## orthorhombic LiNi₂ [Pnma], using the MgNi₂ cell parameters
DFT-PBEsol results
net spin moment: 0.32 μB per atom

## tetragonal ZnMnAsO [P4/nmm], ↑↓↑↓ spin order
SOGGA results
net spin moment: 0.00 μB per atom

## cubic PuRu [Pm-3m], uniaxially strained by +0.8% along [110]
DFT-PBEsol results
remark: doubtful
net spin moment: 2.15 μB per atom

## cubic MnAg₃ [Pm-3m]
WC results
remark: not the ground state
net spin moment: 1.06 μB per atom

## tetragonal Co₄Al₃Ge [P4/mmm], at a pressure of 10 GPa
DFT (LDA) results
net spin moment: 0.07 μB per atom

## orthorhombic MoFeGa [Imm2], two-up, one-down spin sequence
WC results
net spin moment: 0.00 μB per atom

## trigonal V₄SeTe₇ [P3m1], using the Mo₄SeTe₇ cell parameters
r2SCAN+rVV10 results
net spin moment: 0.33 μB per atom

## TaMn4PtC2 [Immm]
mBEEF results
net spin moment: 0.68 μB per atom